* ordered CdS0.625Se0.125Te0.25 in Pmm2: DFT (r2SCAN) (remark: doubtful) hole effective mass (harmonic mean over directions) 0.304 m0
* ordered Ba0.5Sr0.5Se0.75Te0.25 in Pmmm: DFT (LDA) V/N 33.5 Å³/atom
* TaNb2VN4 in P-6m2, Cr substituting for V, 1 in 4: MS-PBEl (remark: doubtful: it includes the strain energy of another functional's geometry) substitution energy E_sub 1.94 eV
* AlCdCuTe3 in Cm, mercury substituting for copper, substitution level 1/6: DFT-PBEsol (remark: doubtful) substitution energy E_sub 0.74 eV
* IrWNbO9 in P3, neutral native oxygen interstitial, periodic cell with 36 atoms: hybrid DFT (HSE06) density of states within about 0.4 eV of the Fermi energy 0.146 states/eV per atom
* BaAuZnIn in R3m, neutral N interstitial, 32-atom cell: DFT-PBEsol density of states within about 0.4 eV of the Fermi energy 0.547 states/eV per atom
* Ca2Sn2AsP, (110) film, about 12 Å thick, with Sr for the outermost Ca: DFT-PBEsol density of states within about 0.2 eV of the Fermi energy 0.287 states/eV per atom
* Pt4Zr3Si4 in C2/m, gallium substituting for silicon (next to 6 Pt and 3 Zr), substitution level 1/12: SOGGA density of states within about 0.4 eV of the Fermi energy 0.357 states/eV per atom